Compound; System; Theory; Remark; Result
1 ML H(fcc)/Ru(0001); "surface Ru atom (bonded to 2 H and 9 Ru, and to N of the adsorbate; 0.1 Å above the adsorbate-free surface's top heavy atom; one of 3 alike) beside adsorbed atomic N, coverage = 0.99/nm2"; r2SCAN ΔSCF on r2SCAN+rVV10 geometries; "at best metastable, as a reacted form is lower; a bond of the surface opens"; "Ru 3d5/2 core-level binding energy (CLBE, Fermi-level reference, aligned to one measured peak) 279.93 eV; Ru 3d5/2 chemical shift referenced to the substrate's own Ru 3d5/2 line -0.07 eV; initial-state contribution to the substrate-referenced ruthenium 3d5/2 binding-energy shift -0.02 eV; Ru 3d5/2 core-level shift from the substrate line (final-state part only) -0.05 eV"
bare (110) face of RuAl; "surface Ru atom (bonded to 6 Al and 4 Ru, and to Xe of the adsorbate; level with the adsorbate-free surface's top heavy atom) beside reacted XeF2 (split into Xe (on Ru), F (on Al) and F (on Al and Ru)), coverage = 1.00/nm2"; RPBE ΔSCF on r2SCAN+rVV10 geometries; "its lab check passed, but had no case like this; its calibration, in a metal, may not carry over; other products may be lower"; Ru 3d5/2 core-level binding energy (CLBE, Fermi-level reference, aligned to one measured peak) 278.62 eV